We ran r2SCAN meta-GGA on Co1 Ga1 Mn2 (F-43m) (remark: doubtful: the run may have ended in a false, metastable or unconverged electronic or spin state) and found that its energy of formation is -0.16 eV/atom.
We ran TPSS on Au1 Mg1 Pt1 Ta1 (P4mm) (1/1 SL) and found that its energy of formation is -0.47 eV/atom.
We ran revTPSS on Ir2 Mg1 Sn2 (Pmmn) (remark: doubtful: it includes the strain energy of another functional's geometry) and found that its energy of formation is -0.34 eV/atom.
We ran r2SCAN meta-GGA on Co2 Fe1 Ni2 (P4/m) (1/1 SL) (remark: doubtful: it includes the strain energy of another functional's geometry) and found that its energy of formation is -0.04 eV/atom.
We ran MACE-MPA-0 (machine-learned potential) on Hf2Zr2MnFe3 (P4/mmm) (4 + 4 superlattice) and found that its energy of formation is -0.23 eV/atom.
When C1 Cu1 In1 Tb1 Y1 (Pmmm) (1/1 SL) is calculated with DFT (PBEsol), the energy of formation is -0.27 eV/atom.
When Ag2 Al1 Ga1 S4 (P3m1) (1/1 SL) is calculated with RPA@r2SCAN, the energy of formation is -0.77 eV/atom.
We ran SG4 on In1 Sc1 Se2 (R3m) and found that its energy of formation is -1.14 eV/atom.
We ran SevenNet-0 (machine-learned potential) on SrPd2GaSi (P4/nmm) and found that its energy of formation is -0.78 eV/atom.
When C2 Cu1 K1 (P42/mmc) is calculated with PET-OMat-S (machine-learned potential), the energy of formation is 0.21 eV/atom.
We ran vdW-DF-C09 on WO2 (tungsten dioxide) (Pnma) (remark: doubtful: it includes the strain energy of another functional's geometry) and found that its energy of formation is -1.92 eV/atom. Experimentally, WO2 (P21/c) has a formation enthalpy of -589.5 kJ/mol (298.15 K).
We ran WC on Co2LiGe (Fm-3m) and found that its energy of formation is -0.23 eV/atom.
When ordered InSb0.5As0.5 (Cm) is calculated with PET-OMat-S (machine-learned potential), the energy of formation is -0.15 eV/atom.
When Ni2 Se6 Te1 (P-31m) is calculated with HSE06 hybrid DFT (remark: doubtful: it includes the strain energy of another functional's geometry), the energy of formation is -0.06 eV/atom.
When Ti4CdAu (P4/mmm) (1 + 1 superlattice) is calculated with PET-OMAD-S (machine-learned potential), the energy of formation is -0.23 eV/atom.
When Co2 Hf4 Ni1 Pd1 (Pmm2) (2/2 SL) is calculated with OFR2 (remark: doubtful: it includes the strain energy of another functional's geometry), the energy of formation is -0.49 eV/atom.